Calculated properties

- NdNiC₂ [Amm2]: r2SCAN energy below which phonons contribute half of the electrical resistivity at 77 K 14 meV